According to DFT (PBEsol), a neutral Te vacancy (site 3 of 6) in a sheet of ScBiSb2Te6 (20-atom cell) (remark: doubtful) has an EA of 4.48 eV. According to PBE+D3(BJ), a (0001)-oriented phenacite-type Ge3N4 surface (7.7 Å film) has an EA of 4.94 eV. At the DFT (PBEsol) level, the (110) surface of 3C-SiC (space group F-43m) (10.8 Å film, hydrogen-capped) shows an EA of 3.37 eV. According to HSE06@PBE, the (100) surface of InGa2N3 (space group Cmc21) (15.0 Å film) has an EA of 4.74 eV.